Computed values

Within DD-PBE0 on HSE06 geometries, C on Al's site in α-Al2O3 (R-3c) (charge +3, spin 1, about C1 symmetry, nucleus: Al with 6 O at 1.84 to 2.03 Å, 2.0 Å from the atom with the most spin) is found to have a ²⁷Al C$_Q$ of 5.58 MHz and a Voronoi atomic spin population ρ of -0.011 electrons.
Mg on Al's site in wurtzite AlN (P63mc) (charge 0, spin 1/2, about C3v symmetry, nucleus: Al with 4 N at 1.84 to 1.91 Å, 3.78 Å from the atom with the most spin, mean of 6 alike) was studied in r2SCAN on HSE06 geometries (remark: the sign means little, as η is near 1), where its ²⁷Al C$_Q$ equals -3.57 MHz.